{"compound": "H loss from adsorbed CH3OH to give CH3O* and H* on Rh(111) after preadsorption of 1.9 C5H5 per nm²", "system": "1.57 nm² surface supercell", "method": "harmonic transition-state theory on rev-vdW-DF2", "remark": "this method missed its lab check on clean surfaces' barriers", "lg(k_fwd/s⁻¹) at 200 °C": 6.5, "lg(k_fwd/s⁻¹) at 300 °C": 7.4, "lg(k_fwd/s⁻¹) at 400 °C": 8.0, "log10 of the backward rate constant in site⁻¹ s⁻¹ at 300 °C and unit coverages": 6.9}
{"compound": "the reaction Ru(CH2CHCHCH2)(PhEt)* → Ru(PhEt)* + CH2CHCHCH2* on Ru(0001) precovered with 0.6 PhEt per nm²", "system": "1.59 nm² cell, PhEt: ethylbenzene", "method": "harmonic transition-state theory on rev-vdW-DF2", "remark": "this method missed its lab check on clean surfaces' barriers; a bond is so stretched that an adsorbate may be little more than its pieces; the barrier may be far too high, as the path may not begin at the reactant's lowest pose; DFT didn't follow the whole path; may be too fast, as any rise to the separated fragments isn't counted", "lg(k_fwd/s⁻¹) at 200 °C": 4.8, "lg(k_fwd/s⁻¹) at 300 °C": 6.2, "lg(k_fwd/s⁻¹) at 400 °C": 7.3}
{"compound": "dissociation of adsorbed CH3OH to adsorbed CH3O and H on Ir(111) with 1.9 preadsorbed acetylacetonate ligands per nm²", "system": "1.61 nm² cell, acac: acetylacetonate", "method": "harmonic transition-state theory on r²SCAN+rVV10//rev-vdW-DF2", "remark": "the same calculation in rev-vdW-DF2 missed its lab check on clean surfaces' barriers; the barrier may be too high, as the path starts above the reactants' lowest state", "lg(k_fwd/s⁻¹) at 200 °C": 5.9, "lg(k_fwd/s⁻¹) at 300 °C": 7.2, "lg(k_fwd/s⁻¹) at 400 °C": 8.1, "log10 of the backward rate constant in site⁻¹ s⁻¹ at 300 °C and unit coverages": 6.8}
{"compound": "dissociation of adsorbed MoCl5 into adsorbed MoCl4 and Cl on B-precovered Mo(321) (16.2 B atoms per nm²)", "system": "1.11 nm² surface supercell", "method": "harmonic transition-state theory on optB88-vdW//rev-vdW-DF2", "remark": "the same calculation in rev-vdW-DF2 missed its lab check on clean surfaces' barriers; it may split as it lands; the search may have missed a lower arrangement of the layer; may be too fast, as any rise to the separated fragments isn't counted", "lg(k_fwd/s⁻¹) at 200 °C": 10.8, "lg(k_fwd/s⁻¹) at 300 °C": 11.1, "lg(k_fwd/s⁻¹) at 400 °C": 11.4}